Simulation summary

V2Sn2S3Se5 (space group Cm), two-dimensional crystal, layer number N = 1 by LDA -> density of states within about 0.2 eV of the Fermi level 0.439 states/eV per atom, largest spin moment on one atom 0.001 μB
Sc6Se2S3 (space group C2/m), P substituting for S (site 2 of 2), 1 in 9 by PBEsol -> substitution energy 0.6 eV
Zr6IrTe2 (space group P31m) by HSE06 -> density of states within about 0.4 eV of the Fermi level 0.496 states/eV per atom
NaAg3TiSe4 (space group P-43m), chlorine substitutional on selenium (Cl_{Se}), 1 out of 16 by r2SCAN+rVV10 -> net spin moment of the cell 1 μB, largest spin moment on one atom 0.860 μB
IrRh (space group Pmmn), neutral Rh vacancy, 32-atom cell, Ir-rich by r2SCAN+SOC (remark: doubtful: it includes the strain energy of another functional's geometry) -> defect formation energy 1.7 eV
(110)-oriented Ag3Al5 surface (space group P4/mmm), 4.0 Å thin film by r2SCAN (remark: doubtful) -> density of states within about 0.2 eV of the Fermi level 0.463 states/eV per atom
Cu2ZnSiSSe3 (space group Cm) by HSE06 -> lattice constant a 7.700 Å, lattice constant b 7.766 Å, lattice constant c 6.709 Å, density 4.924 g/cm³, mean distance to the nearest neighbour 2.273 Å, β of the conventional cell 124.6 °
(001)-oriented ZrNiGe surface (space group Pnma), 10.9 Å thin film by LDA -> work function 3.7 eV